Computed values

formula & symmetry & case & functional & remark & result & experiment \\
\hline
InP & - & Ti dopant on an In site, lowest-energy configuration for each charge state & DD-r²SCAN & - & E(+/0) - E$_{VBM}$ 0.73 eV; pressure coefficient of the (+1/0) transition level relative to the valence band maximum 5 meV/GPa; ∂(E$_{CBM}$ − ε(+1/0))/∂P 83 meV/GPa & InP (F-43m): defect level below the conduction band = 0.54 eV (for Ti, donor, Ti4+/Ti3+, DLTS) \\
monoclinic HfO$_{2}$ & P2$_{1}$/c, No. 14 & Au dopant on a Hf site, lowest-energy configuration for each charge state & DD-r²SCAN & not checked against measurements & E(2+/+) - E$_{VBM}$ 0.73 eV; pressure coefficient of the (+2/+1) transition level relative to the valence band maximum 4 meV/GPa; ∂(E$_{CBM}$ − ε(+2/+1))/∂P 3 meV/GPa & - \\
MgO & Fm-3m & Pd on Mg's site & G0W0@r²SCAN + r²SCAN relaxation energies & less sure for a partly filled d or f shell; the host's gap may be too narrow; a doubtful quasiparticle; not converged with the cell's size; not checked against measurements & E(-/2-) - E$_{VBM}$ 6.90 eV & - \\
4H-SiC & P63mc & Rh on Si's site, on the 2b site with 4 C neighbours at a mean 1.89 Å & DD-RSH-CAM & less sure for a partly filled d or f shell & E(+/0) - E$_{VBM}$ 1.72 eV; E$_{CBM}$ - E(+/0) 1.62 eV; E(0/-) - E$_{VBM}$ 2.25 eV; E$_{CBM}$ - E(0/-) 1.09 eV; E(-/2-) - E$_{VBM}$ 2.72 eV; E$_{CBM}$ - E(-/2-) 0.62 eV & - \\
B$_{4}$C & Cm, No. 8 & O dopant on a C site, lattice site of multiplicity 2 and Wyckoff letter a, bonded to 4 B, bond lengths averaging 1.56 Å & r²SCAN with HSE06 band edges & the host's gap may be too narrow & E(2+/0) - E$_{VBM}$ 0.55 eV; E$_{CBM}$ - E(2+/0) 3.24 eV & - \\
monoclinic ZrO2 & P21/c & Mg on Zr's site next to a vacancy of O, in its lowest form at each charge & HSE06 & its two charges lie on unlike sites or axes; not checked against measurements & E(-/2-) - E$_{VBM}$ 4.91 eV; pressure coefficient of the (-1/-2) transition level relative to the valence band maximum 6 meV/GPa; ∂(E$_{CBM}$ − ε(-1/-2))/∂P -10 meV/GPa & - \\
α-quartz SiO$_{2}$ & - & complex of a Hf dopant on a Si site and an O-site vacancy, spin-polarized, total moment 0 μB at charge state 0 and 1 μB at charge state -1 & HSE06 & the same atoms are lower as another defect & E(0/-) - E$_{VBM}$ 7.07 eV; E$_{CBM}$ - E(0/-) 0.75 eV & - \\
interstitial Ni in amorphous Si$_{3}$N$_{4}$ & - & ground-state site in each structural model, averaged over models & r²SCAN+rVV10 on r²SCAN geometries & not checked against measurements; a learned potential made the glass; the guest binds to a flaw of the glass in some cells; charge or spin leaves the guest in some cells & E(0/-) - E$_{VBM}$ 2.20 eV & - \\
hexagonal La$_{2}$O$_{3}$ & - & complex of a Si dopant on a La site and interstitial O, lowest-energy configuration for each charge state & DD-r²SCAN & the pair may not be bound; not checked against measurements & E(+/-) - E$_{VBM}$ 2.02 eV; pressure coefficient of the (+1/-1) transition level relative to the valence band maximum -9 meV/GPa; ∂(E$_{CBM}$ − ε(+1/-1))/∂P 12 meV/GPa & - \\
W on Se's site beside a vacancy of Se in the same plane in free-standing monolayer 2H-WSe2 & - & - & r²SCAN+rVV10+SOC & such values missed their lab check & E(2+/+) - E$_{VBM}$ -0.82 eV; E$_{CBM}$ - E(2+/+) 2.23 eV; position of the +2/+1 defect transition level relative to E$_{vac}$ -5.91 eV; E(+/0) - E$_{VBM}$ -0.01 eV; E$_{CBM}$ - E(+/0) 1.42 eV; position of the +1/0 defect transition level relative to E$_{vac}$ -5.10 eV & - \\
adjacent top–bottom Se vacancy pair in free-standing monolayer 1T-SnSe$_{2}$ & - & - & rev-vdW-DF2 & such values missed their lab check & E(2+/+) - E$_{VBM}$ -0.31 eV; E$_{CBM}$ - E(2+/+) 1.02 eV; position of the +2/+1 defect transition level relative to E$_{vac}$ -6.48 eV; E(+/0) - E$_{VBM}$ 0.23 eV; E$_{CBM}$ - E(+/0) 0.48 eV; position of the +1/0 defect transition level relative to E$_{vac}$ -5.94 eV & - \\
interstitial Mg in amorphous GeO$_{2}$ & - & ground-state site in each structural model, averaged over models & HSE06 on r²SCAN geometries & not checked against measurements; a learned potential made the glass; a charge between them is left out, as it didn't stay on the guest & E(2+/0) - E$_{VBM}$ 3.19 eV & - \\
C & Fd-3m & Cu on C's site & DD-RSH-CAM & less sure for a partly filled d or f shell; this method missed its lab check & E(+/0) - E$_{VBM}$ 0.93 eV; E$_{CBM}$ - E(+/0) 4.63 eV; E(0/-) - E$_{VBM}$ 2.91 eV; E$_{CBM}$ - E(0/-) 2.64 eV; E(-/2-) - E$_{VBM}$ 4.12 eV; E$_{CBM}$ - E(-/2-) 1.44 eV & - \\
trigonal YOF & - & P dopant on an O site & DD-RSH-CAM & an unsure finite-size correction; the host's gap may be too wide; this method missed its lab check & E(5+/3+) - E$_{VBM}$ 4.23 eV; E$_{CBM}$ - E(5+/3+) 4.30 eV & - \\
O-site N dopant in amorphous InGaZnO (In/Ga/Zn = 3/1/1) & - & site-averaged value & HSE06 & a learned potential made the glass; not checked against measurements, and a related check on crystals missed & E(+/-) - E$_{VBM}$ 1.72 eV & - \\
single-atom Ti adsorbate on free-standing puckered SnS monolayer & - & - & rev-vdW-DF2 & the same atoms are lower as another defect; one charge is never the lowest in HSE06 (negative U); such values missed their lab check & E(+/0) - E$_{VBM}$ 1.11 eV; E$_{CBM}$ - E(+/0) 0.40 eV; position of the +1/0 defect transition level relative to E$_{vac}$ -3.69 eV & - \\
wurtzite AlN & P63mc & Ti on Al's site & G0W0@r²SCAN + r²SCAN relaxation energies & less sure for a partly filled d or f shell; the host's gap may be too narrow; not converged with the cell's size; not checked against measurements & E(+/0) - E$_{VBM}$ 4.05 eV & - \\
F adatom defect on a suspended 1T-SnS$_{2}$ monolayer & - & - & r²SCAN+rVV10 & the same atoms are lower as another defect; one charge is never the lowest in HSE06 (negative U); such values missed their lab check & E(+/0) - E$_{VBM}$ 1.00 eV; E$_{CBM}$ - E(+/0) 0.95 eV; position of the +1/0 defect transition level relative to E$_{vac}$ -6.11 eV; E(0/-) - E$_{VBM}$ 1.10 eV; E$_{CBM}$ - E(0/-) 0.85 eV; position of the 0/-1 defect transition level relative to E$_{vac}$ -6.01 eV & - \\
2H-MoSe2 & P63/mmc & Cl on Se's site & DD-RSH-CAM & not converged with the cell's size; a charge may not be stable; this method missed its lab check & E(0/-) - E$_{VBM}$ 1.32 eV; E$_{CBM}$ - E(0/-) 0.07 eV & - \\
rutile TiO$_{2}$ & - & interstitial Cr atom & HSE06 & a lower state may be missing; less sure for a partly filled d or f shell; an unsure finite-size correction; the host's gap is unsure; this method missed its lab check & E(6+/4+) - E$_{VBM}$ 0.71 eV; E$_{CBM}$ - E(6+/4+) 2.69 eV & - \\
AlSb & - & interstitial Na atom & HSE06 + a hydrogenic model with r²SCAN's band mass & a lower state may be missing; spin-orbit coupling matters here, and is left out; this method missed its lab check & E(+/0) - E$_{VBM}$ 1.72 eV; E$_{CBM}$ - E(+/0) 0.03 eV & - \\
α-Si$_{3}$N$_{4}$ & - & As dopant on a N site, at the 6c position, 3 × Si at ⟨d⟩ = 1.73 Å & r²SCAN with HSE06 band edges & the host's gap may be too narrow & E(2+/+) - E$_{VBM}$ 0.90 eV; E$_{CBM}$ - E(2+/+) 5.23 eV; E(+/0) - E$_{VBM}$ 1.36 eV; E$_{CBM}$ - E(+/0) 4.77 eV; E(0/2-) - E$_{VBM}$ 5.01 eV; E$_{CBM}$ - E(0/2-) 1.12 eV & - \\
quartz-type GeO$_{2}$ & - & N dopant on an O site, lowest-energy configuration for each charge state & HSE06 & not checked against measurements & E(0/-) - E$_{VBM}$ 3.53 eV; pressure coefficient of the (0/-1) transition level relative to the valence band maximum 1 meV/GPa; ∂(E$_{CBM}$ − ε(0/-1))/∂P 55 meV/GPa & - \\
an adatom of K on free-standing monolayer 2H-MoTe2 & - & - & dielectric-dependent range-separated hybrid r²SCAN & the defect holds the carrier little better than the perfect sheet does; a charge is only barely stable; such values missed their lab check & E(0/-) - E$_{VBM}$ 1.82 eV; E$_{CBM}$ - E(0/-) 0.09 eV; position of the 0/-1 defect transition level relative to E$_{vac}$ -3.58 eV & - \\
As$_{2}$Se$_{3}$ & C2/m, No. 12 & Cu dopant on an As site, 4i site, CN = 6 (Se), mean d = 2.68 Å & r²SCAN+rVV10 with HSE06 band edges & less sure for a partly filled d or f shell; a charge may not be stable; this method missed its lab check & E(2+/0) - E$_{VBM}$ 0.16 eV; E$_{CBM}$ - E(2+/0) 0.90 eV & - \\
interstitial O in amorphous In-Ga-Zn oxide (In:Ga:Zn = 3:1:2) & - & at a site where it rests at charge 0 as a peroxide ion, with O bonded to Zn at 2.16 Å, In at 2.21 Å, In at 2.40 Å, and O bonded to In at 2.12 Å, In at 2.25 Å & HSE06 & a learned potential made the glass; not checked against measurements, and a related check on crystals missed; one site in one model; includes a lasting rearrangement of the glass & E(0/2-) - E$_{VBM}$ 1.35 eV & - \\
cubic Y$_{2}$O$_{3}$ & Ia$\bar{3}$, No. 206 & Ir dopant on an Y site, lattice site of multiplicity 8 and Wyckoff letter a, bonded to 6 O, bond lengths averaging 2.28 Å & DD-RSH-CAM & spin-orbit coupling matters here, and is left out; less sure for a partly filled d or f shell; the host's gap may be too wide & E(3+/2+) - E$_{VBM}$ 1.56 eV; E$_{CBM}$ - E(3+/2+) 5.52 eV; E(2+/+) - E$_{VBM}$ 2.47 eV; E$_{CBM}$ - E(2+/+) 4.61 eV; E(+/0) - E$_{VBM}$ 3.44 eV; E$_{CBM}$ - E(+/0) 3.64 eV & - \\
C-type Dy$_{2}$O$_{3}$ & - & N dopant on an O site & r²SCAN with HSE06 band edges & the host's gap may be too narrow; this method missed its lab check; 4f levels left out & E(3+/2+) - E$_{VBM}$ 1.12 eV; E$_{CBM}$ - E(3+/2+) 4.33 eV; E(2+/0) - E$_{VBM}$ 1.60 eV; E$_{CBM}$ - E(2+/0) 3.85 eV; E(0/-) - E$_{VBM}$ 2.45 eV; E$_{CBM}$ - E(0/-) 3.01 eV & - \\
N on O's site in amorphous Ga-Zn oxide (Ga:Zn = 1:1) & - & at an O site originally bonded to Ga at 1.79 Å, Zn at 1.90 Å, Zn at 1.95 Å & r2SCAN & a learned potential made the glass; not checked against measurements, and a related check on crystals missed; one site in one model; includes a lasting rearrangement of the glass & E(+/-) - E$_{VBM}$ 0.76 eV & - \\
HfZrO4 & Pc & Au on Hf's site, an ordered alloy, in its lowest form at each charge & HSE06 & not checked against measurements & E(+/0) - E$_{VBM}$ 1.34 eV; pressure coefficient of the (+1/0) transition level relative to the valence band maximum -12 meV/GPa; ∂(E$_{CBM}$ − ε(+1/0))/∂P 23 meV/GPa & - \\
α-CaF$_{2}$ & - & interstitial F, lowest-energy configuration for each charge state & DD-r²SCAN & not checked against measurements & E(0/-) - E$_{VBM}$ 4.17 eV; pressure coefficient of the (0/-1) transition level relative to the valence band maximum 13 meV/GPa; ∂(E$_{CBM}$ − ε(0/-1))/∂P 58 meV/GPa & - \\
ZnInGaO$_{4}$ & R3m, No. 160 & interstitial F atom & HSE06 & a lower state may be missing; the host's gap may be too narrow; this method missed its lab check & E(+/0) - E$_{VBM}$ 0.74 eV; E$_{CBM}$ - E(+/0) 2.30 eV; E(0/-) - E$_{VBM}$ 1.06 eV; E$_{CBM}$ - E(0/-) 1.97 eV & - \\